Simulation summary

According to DFT-HSE06, NbAlO₄(001) surface (#13) (7.3-Å-thick slab) has a computed min. direct gap of 4.277 eV.